Calculated properties

Cu5FeO8 (F-43m, #216) was studied in r2SCAN+U, where its modulus of rigidity (G) equals 63.4 GPa, its elastic modulus equals 171 GPa, its negative ratio of transverse to axial strain equals 0.35, its crystallographic density Dx equals 5.93 g/cm^3, its B equals 190 GPa and its elastic anisotropy (universal index) equals 0.27.
Within r²SCAN, FeIrAl2 (Fm-3m, #225) is found to have a modulus of rigidity (G) of 108 GPa, an elastic modulus of 272 GPa, a negative ratio of transverse to axial strain of 0.26, a crystallographic density Dx of 9.87 g/cm^3, a B of 186 GPa and an elastic anisotropy (universal index) of 0.31.
K2NaMnF6 (I4/mmm, #139) was studied in r2SCAN+U, where its modulus of rigidity (G) equals 22.0 GPa, its elastic modulus equals 57.4 GPa, its negative ratio of transverse to axial strain equals 0.31, its crystallographic density Dx equals 3.15 g/cm^3, its B equals 49.5 GPa and its elastic anisotropy (universal index) equals 0.69.
Within r²SCAN, Pd4Ga3Si (R3, #146) is found to have a modulus of rigidity (G) of 61.4 GPa, an elastic modulus of 162 GPa, a negative ratio of transverse to axial strain of 0.32, a crystallographic density Dx of 9.46 g/cm^3, a B of 146 GPa and an elastic anisotropy (universal index) of 0.05.
Y3Cu2Zn (P-3m1, #164) was studied in r²SCAN, where its modulus of rigidity (G) equals 36.6 GPa, its elastic modulus equals 93.8 GPa, its negative ratio of transverse to axial strain equals 0.28, its crystallographic density Dx equals 5.95 g/cm^3, its B equals 71.4 GPa and its elastic anisotropy (universal index) equals 0.04.
IrGe (Pnma) was studied in r²SCAN, where its modulus of rigidity (G) equals 68.2 GPa, its elastic modulus equals 182 GPa, its negative ratio of transverse to axial strain equals 0.34, its crystallographic density Dx equals 14.1 g/cm^3, its B equals 178 GPa and its elastic anisotropy (universal index) equals 1.3.
Sc6Si2SeS3 (C2/m, #12) was studied in r²SCAN, where its modulus of rigidity (G) equals 60.7 GPa, its elastic modulus equals 149 GPa, its negative ratio of transverse to axial strain equals 0.22, its crystallographic density Dx equals 3.62 g/cm^3, its B equals 89.9 GPa and its elastic anisotropy (universal index) equals 0.40.
Within r²SCAN, TmAlGe (Cmcm, #63) is found to have a modulus of rigidity (G) of 63.8 GPa, an elastic modulus of 156 GPa, a negative ratio of transverse to axial strain of 0.22, a crystallographic density Dx of 7.64 g/cm^3, a B of 92.3 GPa and an elastic anisotropy (universal index) of 0.33.
In the lab, WO3 (P21/c) shows a density of 7.16 g/cm³ (specific gravity) and a bulk modulus of 27 GPa. tungstic oxide (Pm-3m, #221) was studied in r²SCAN, where its modulus of rigidity (G) equals 138 GPa, its elastic modulus equals 351 GPa, its negative ratio of transverse to axial strain equals 0.27, its crystallographic density Dx equals 7.04 g/cm^3, its B equals 256 GPa and its elastic anisotropy (universal index) equals 2.8.
Mg3Pt2Cu (Cmmm, #65) was studied in r²SCAN, where its modulus of rigidity (G) equals 30.5 GPa, its elastic modulus equals 83.8 GPa, its negative ratio of transverse to axial strain equals 0.37, its crystallographic density Dx equals 9.45 g/cm^3, its B equals 111 GPa and its elastic anisotropy (universal index) equals 12.
Within r²SCAN, Zr3VFe4 (P4/mmm) is found to have a modulus of rigidity (G) of 51.7 GPa, an elastic modulus of 134 GPa, a negative ratio of transverse to axial strain of 0.29, a crystallographic density Dx of 7.21 g/cm^3, a B of 108 GPa and an elastic anisotropy (universal index) of 0.46.
Hf4Co3Ir (R-3m) was studied in r²SCAN, where its modulus of rigidity (G) equals 85.1 GPa, its elastic modulus equals 218 GPa, its negative ratio of transverse to axial strain equals 0.28, its crystallographic density Dx equals 13.7 g/cm^3, its B equals 169 GPa and its elastic anisotropy (universal index) equals 0.00.